Calculated properties

According to DFT (r2SCAN), Mo3WO12 in P4 (remark: doubtful: the cell and its end members may not have kept one structure) has an enthalpy of mixing ΔH_mix from the P4/ncc end members WO₃ and MoO₃ of 2.960 meV/atom.